Computed values

Compound  Functional  Nearest surface Al distance from adsorbate Zr [Å]  Longest Zr-C bond length in the adsorbate [Å]  Largest C-C bond length inside the adsorbate [Å]
Zr(MeCp) adsorbed on Al-terminated D023-ZrAl3(110)  rev-vdW-DF2  2.78  2.54  1.50